## orthorhombic Mg2CdWO6 [Imm2, #44]
GGA-PBEsol results
heat of formation: -2.0 eV per atom